First-principles data

Y3Ag2Al7 (R-3m, rhombohedral) by MS-PBEl (remark: doubtful: it includes the strain energy of another functional's geometry) => formation enthalpy -0.52 eV atom⁻¹
Ti5CrRh4 (P4/mmm, tetragonal) by r2SCAN => formation enthalpy -0.65 eV atom⁻¹
Pd4AuIn (C2/m) by PET-MAD-S 1.6 (machine-learned potential) => formation enthalpy -0.36 eV atom⁻¹
SrNiSi3 (I4mm) by PBEsol => formation enthalpy -0.54 eV atom⁻¹
LiCu2SbS4 (Pc) by PET-OMAD-S (machine-learned potential) => formation enthalpy -0.45 eV atom⁻¹
YLu3S3O4 (Amm2, orthorhombic) by PBEsol => formation enthalpy -2.92 eV atom⁻¹
Nb3AlC (Cmcm, orthorhombic) by PBEsol => formation enthalpy -0.50 eV atom⁻¹
HgGeS (P3m1, trigonal) by PET-OMat-S (machine-learned potential) => formation enthalpy -0.15 eV atom⁻¹